Simulation summary

α-quartz SiO2(0001) with a geminal silanol density of 9.7 nm⁻², etch step (*O)SiF3 + CH2F2(g) → *OCH2F + SiF4(g) (CH2F2 breaking the last Si-O back bond; once the site has reacted with 1 HF), cell area 1.44 nm² by r2SCAN+rVV10 => newly formed O–C bond distance in the product state 1.37 Å